DFT results

monoclinic AlGaN4Sc2 (C2/m); LDA (remark: doubtful); mean electron mass 0.43 electron masses